Q: What does PBE0-D3(BJ)//ωB97X-D3(BJ) give for the gas-phase EI fragmentation pathway SnF(OH)2 + e⁻ → Sn(OH)2 + F⁺ + 2e⁻ (remark: not checked against measurements)?
A: The thermodynamic threshold energy at 0 K is 20.31 eV.

Q: What does ωB97M-V//ωB97X-D3(BJ) give for OH⁻ formation via Sn atom loss upon electron attachment to gas-phase Sn(OH) (remark: not checked against measurements; an atom's spin-orbit lowering may be too small)?
A: The thermodynamic threshold energy at 0 K is 2.01 eV.

Task: estimate the PBE0-D3(BJ)//ωB97X-D3(BJ) result for the gas-phase dissociative electron attachment e⁻ + BMe2(OEt) → BMe2⁻ + OEt (remark: not checked against measurements; a structure keeps a stray imaginary mode).
Answer: thermodynamic threshold energy at 0 K 5.67 eV

Task: estimate the ωB97M-V//ωB97X-D3(BJ) result for the gas-phase dissociative ionization e⁻ + AlMe2(NEtMe) → AlMe2⁺ + NEtMe + 2 e⁻ (remark: not checked against measurements).
Answer: thermodynamic threshold energy at 0 K 10.11 eV

Q: What does CCSD(T)//ωB97X-D3(BJ) give for the gas-phase ion-pair formation e⁻ + ScH(NHMe)2 → ScH(NHMe)⁻ + NHMe⁺ (rearranged) + e⁻ (remark: not checked against measurements; spin-contaminated)?
A: The thermodynamic threshold energy at 0 K is 9.42 eV.

Q: What does PBE0-D3(BJ)//ωB97X-D3(BJ) give for the gas-phase ion-pair formation e⁻ + SiF3(hfac) → SiF2(hfac)⁺ + F⁻ + e⁻ (hfac: hexafluoroacetylacetonato) (remark: not checked against measurements)?
A: The thermodynamic threshold energy at 0 K is 9.03 eV.

Task: estimate the PBE0-D3(BJ)//ωB97X-D3(BJ) result for the gas-phase dissociative electron attachment e⁻ + BH2(OiPr) → BH2⁻ + OiPr (remark: not checked against measurements; a ground state's spin is unsure).
Answer: thermodynamic threshold energy at 0 K 5.47 eV

Task: estimate the PBE0-D3(BJ)//ωB97X-D3(BJ) result for dissociative electron attachment to gas-phase GeFBr3 yielding F⁻ and GeBr3 (remark: not checked against measurements).
Answer: thermodynamic threshold energy at 0 K 1.53 eV